Simulation summary

W migration along the Σ9 (221)[11̄0] symmetrical tilt grain boundary in fcc Rh by PBEsol (remark: the same calculation in r2SCAN missed its lab check) => energy of substitutional W relative to the lowest-energy W configuration there 0.00 eV, excess energy of the W_Rh–V_Rh defect complex over the most favorable W state there 1.60 eV, relative energy of the W interstitial or interstitialcy, referenced to the most stable W state there 2.27 eV